Computed values

The (100) surface of Mg2PtPd3 in Cmmm (4.0 Å film) was studied in r2SCAN+SOC (remark: doubtful), where its mean density of states in a window of roughly ±0.2 eV centred on EF equals 0.653 states/eV per atom.
Within HISS, the AuO (110) surface in P21/c, monoclinic (7.8 Å slab) is found to have an EA of 6.5 eV.
Within GGA-PBEsol, a neutral Pd-on-Se antisite in PdSe in R3m (30-atom cell, Se-rich) is found to have a formation energy of 2.4 eV.
A thin (001)-oriented layer of KHgSe (≈7-Å-thick layer, indices in the ordered crystal's lattice basis) was studied in HSE06@PBE, where its calculated minimum direct energy gap equals 1.750 eV.
The (100) surface of CsKS in P4/nmm (15.1 Å film) was studied in HSE, where its EA equals 1.0 eV.
Neutral antisite tin on the zinc sublattice (Sn_{Zn}) in zinc metastannate in Pnc2, orthorhombic (40-atom cell, μi = μi(pure element)) was studied in GGA-PBEsol (remark: doubtful), where its formation energy equals 1.3 eV.
Zn4SSePoTe in I-4, tetragonal was studied in GGA-PBEsol, where its hole effective mass mh* harmonically averaged over directions equals 0.137 m_e, its GH equals 24.88 GPa, its VRH Young's modulus equals 65.11 GPa, its maximum zone-centre vibrational frequency of the computational cell equals 273.1 cm-1, its E_mix (ref. Zn4SSeTe2 and Zn4SSePo2, both I-42m) equals 1.191 meV atom⁻¹ and its Poisson's ratio from the Hill-averaged bulk and shear moduli equals 0.308.
A neutral Pd-on-Mg antisite in MgPd5Ga in P4/mmm (28-atom cell, from the pure elements) was studied in HSE (remark: doubtful: it includes the strain energy of another functional's geometry), where its formation energy equals 2.0 eV.